Simulation summary

We ran transition-state theory on RPBE//r²SCAN+rVV10 on the etch step (*Si)3Si• + C2F6(g) → (*Si)3SiF + CF3(CF2)(g) (the dangling bond taking F from C2F6) on mono-F-terminated Si(111), one F per top-layer Si (1.15 nm² cell) (remark: r2SCAN+rVV10 missed its lab check on barriers; semilocal DFT tends to lower or remove radicals' barriers) and found that its log10 of the rate of crossing the barrier in s⁻¹ (from the gas at 1 Torr, per free site, 25 °C) is -14.7, its log10 of the rate of crossing the barrier in s⁻¹ (from the gas at 1 Torr, per free site, 250 °C) is -7.3 and its log10 of the rate of crossing the barrier in s⁻¹ (from the gas at 1 Torr, per free site, 600 °C) is -3.1.